We ran PBEsol+DMFT on CoAg [R-3m] and found that its largest lasting moment of a d shell in the paramagnet is 1.472 μB, its largest instantaneous moment of a d shell is 1.812 μB and its mass enhancement of the quasiparticles is 5.716.